{"compound": "SrRuCuZn", "space_group": "#160", "method": "GGA-PBEsol", "C33 [GPa]": 102.7, "C44 [GPa]": 11.86, "Poisson's ratio (Hill)": 0.308}
{"compound": "WMo2SnSe8", "space_group": "#156", "method": "r²SCAN+D3(BJ)", "C33 [GPa]": 45.64, "C44 [GPa]": 10.16, "Poisson's ratio (Hill)": 0.258}
{"compound": "Sr2YO3", "space_group": "#164", "system": "ordering with P-3m1 symmetry, 17% of pairs unlike", "method": "GGA-PBEsol", "C33 [GPa]": 204.6, "C44 [GPa]": 77.44, "highest Γ-point phonon frequency of the simulation cell [cm⁻¹]": 432.0, "E − E(P-3m1 order, 33% unlike pairs) [meV per atom]": 13.01, "Poisson's ratio (Hill)": 0.243, "v_L (polycrystal) [km/s]": 6.025}
{"compound": "AgNi3Al4", "space_group": "#123", "method": "r²SCAN", "C33 [GPa]": 204.1, "C44 [GPa]": 109.6, "Poisson's ratio (Hill)": 0.310, "v_L (polycrystal) [km/s]": 6.258, "v_t (polycrystal) [km/s]": 3.285, "θ_D from the mean sound velocity [K]": 468.0}
{"compound": "Ba3CaGe2O8", "space_group": "#164", "method": "GGA-PBEsol", "C33 [GPa]": 198.2, "C44 [GPa]": 38.72, "Poisson's ratio (Hill)": 0.274, "v_L (polycrystal) [km/s]": 5.108, "v_t (polycrystal) [km/s]": 2.849, "θ_D from the mean sound velocity [K]": 374.6}
{"compound": "PtAgIr6", "space_group": "#123", "method": "r²SCAN", "C33 [GPa]": 453.9, "C44 [GPa]": 154.6, "Poisson's ratio (Hill)": 0.313, "v_L (polycrystal) [km/s]": 4.888, "v_t (polycrystal) [km/s]": 2.551, "θ_D from the mean sound velocity [K]": 347.4}
{"compound": "K2Na2PoTe", "space_group": "#129", "method": "GGA-PBEsol", "C33 [GPa]": 28.11, "C44 [GPa]": 8.61, "Poisson's ratio (Hill)": 0.270, "v_L (polycrystal) [km/s]": 2.853, "v_t (polycrystal) [km/s]": 1.601, "θ_D from the mean sound velocity [K]": 161.8}
{"compound": "Al3MoRu2", "space_group": "#123", "system": "using the Ti3MoRu2 cell parameters", "method": "r²SCAN", "C33 [GPa]": 235.2, "C44 [GPa]": 98.43, "Poisson's ratio (Hill)": 0.272, "v_L (polycrystal) [km/s]": 6.026, "v_t (polycrystal) [km/s]": 3.371, "θ_D from the mean sound velocity [K]": 454.1}
{"compound": "COSe", "space_group": "#160", "system": "using the COS cell parameters", "method": "r²SCAN+D3(BJ)", "C33 [GPa]": 58.75, "C44 [GPa]": 4.11, "Poisson's ratio (Hill)": 0.278}
{"compound": "Nb5S2", "space_group": "#139", "method": "rVV10", "C33 [GPa]": 87.51, "C44 [GPa]": 19.13, "Poisson's ratio (Hill)": 0.303, "v_L (polycrystal) [km/s]": 4.664, "v_t (polycrystal) [km/s]": 2.478, "θ_D from the mean sound velocity [K]": 314.9}
{"compound": "Sr3Mg2Ag2P4", "space_group": "P-3m1", "method": "GGA-PBEsol", "C33 [GPa]": 89.27, "C44 [GPa]": 40.44, "Poisson's ratio (Hill)": 0.226, "v_L (polycrystal) [km/s]": 5.179, "v_t (polycrystal) [km/s]": 3.082, "θ_D from the mean sound velocity [K]": 358.8}
{"compound": "MgPd5Ga2", "space_group": "I4/mmm", "method": "GGA-PBEsol", "C33 [GPa]": 186.0, "C44 [GPa]": 80.50, "Poisson's ratio (Hill)": 0.344, "v_L (polycrystal) [km/s]": 4.786, "v_t (polycrystal) [km/s]": 2.335, "θ_D from the mean sound velocity [K]": 319.6}
{"compound": "AlPd6Te", "space_group": "#123", "system": "using the ScPd6Te cell parameters", "method": "r²SCAN", "C33 [GPa]": 161.2, "C44 [GPa]": 35.90, "Poisson's ratio (Hill)": 0.375, "v_L (polycrystal) [km/s]": 4.167, "v_t (polycrystal) [km/s]": 1.865, "θ_D from the mean sound velocity [K]": 247.7}
{"compound": "Mo2Ru", "space_group": "#164", "method": "GGA-PBEsol", "C33 [GPa]": 454.7, "C44 [GPa]": 78.07, "Poisson's ratio (Hill)": 0.382, "v_L (polycrystal) [km/s]": 5.927, "v_t (polycrystal) [km/s]": 2.591, "θ_D from the mean sound velocity [K]": 355.0}
{"compound": "Ta4SnC2As", "space_group": "P-6m2", "method": "r²SCAN", "C33 [GPa]": 315.0, "C44 [GPa]": 131.2, "Poisson's ratio (Hill)": 0.290, "v_L (polycrystal) [km/s]": 5.056, "v_t (polycrystal) [km/s]": 2.748, "θ_D from the mean sound velocity [K]": 370.3}
{"compound": "YFe2C2", "space_group": "#139", "system": "using the LaFe2C2 cell parameters", "method": "r²SCAN", "C33 [GPa]": 160.2, "C44 [GPa]": 17.65, "Poisson's ratio (Hill)": 0.288, "v_L (polycrystal) [km/s]": 5.314, "v_t (polycrystal) [km/s]": 2.900, "θ_D from the mean sound velocity [K]": 416.9}